| compound | symmetry | method | result |
|---|---|---|---|
| triclinic Er2Au5F21 | #2 | DFT-r2SCAN | mean Bader charge (Er) 2.43 e; mean Bader charge (Au) 1.59 e; mean Bader charge (F) -0.61 e |
| tetragonal Y12ScIn3 | #123 | DFT-r2SCAN | mean Bader charge (Y) 0.66 e; mean Bader charge (In) -2.29 e |
| rhombohedral VWF6 | #148 | r2SCAN+U | mean Bader charge (V) 1.74 e; mean Bader charge (W) 2.71 e; mean Bader charge (F) -0.74 e |
| PtSn5Se4 | I4/mmm | r2SCAN+rVV10 | mean Bader charge (Pt) -1.02 e; mean Bader charge (Sn) 0.91 e; mean Bader charge (Se) -0.89 e |
| monoclinic Mg2Cu3Ga2 | #12 | DFT-r2SCAN | mean Bader charge (Mg) 1.59 e; mean Bader charge (Cu) -0.59 e; mean Bader charge (Ga) -0.70 e |
| tetragonal ScHfFeNi | #99 | DFT-r2SCAN | mean Bader charge (Sc) 1.45 e; mean Bader charge (Hf) 1.31 e; mean Bader charge (Fe) -1.36 e; mean Bader charge (Ni) -1.40 e |
| tetragonal Y3Co4B4N3 | #139 | DFT-r2SCAN | mean Bader charge (Y) 1.93 e; mean Bader charge (Co) -0.19 e; mean Bader charge (B) 0.34 e; mean Bader charge (N) -2.13 e |
| hexagonal ReTc | #187 | DFT-r2SCAN | mean Bader charge (Re) -0.05 e; mean Bader charge (Tc) 0.05 e |
| orthorhombic CsK2Sn2Cl7 | #44 | r2SCAN+rVV10 | mean Bader charge (Cs) 0.91 e; mean Bader charge (K) 0.84 e; mean Bader charge (Sn) 1.30 e; mean Bader charge (Cl) -0.74 e |
| rhombohedral Y2MgNiO6 | #148 | r2SCAN+U | mean Bader charge (Y) 2.24 e; mean Bader charge (Mg) 1.75 e; mean Bader charge (Ni) 1.57 e; mean Bader charge (O) -1.30 e |
| hexagonal MgFe2 | #194 | DFT-r2SCAN | mean Bader charge (Mg) 1.55 e; mean Bader charge (Fe) -0.78 e |
| monoclinic Ag3BiF8 | #3 | DFT-r2SCAN | mean Bader charge (Ag) 1.12 e; mean Bader charge (Bi) 2.23 e; mean Bader charge (F) -0.70 e |
| monoclinic Ti2Pd8Zn | #12 | DFT-r2SCAN | mean Bader charge (Ti) 1.56 e; mean Bader charge (Pd) -0.45 e; mean Bader charge (Zn) 0.50 e |
| monoclinic Y5Pt2Ge5 | #12 | DFT-r2SCAN | mean Bader charge (Y) 1.71 e; mean Bader charge (Pt) -1.57 e; mean Bader charge (Ge) -1.08 e |
| orthorhombic ordered Hg0.5Cd0.5Se | #31 | r2SCAN+rVV10 | mean Bader charge (Hg) 0.44 e; mean Bader charge (Cd) 0.81 e; mean Bader charge (Se) -0.62 e |
| tetragonal Mn6Ga2C | #123 | DFT-r2SCAN | mean Bader charge (Mn) 0.44 e; mean Bader charge (Ga) -0.50 e; mean Bader charge (C) -1.64 e |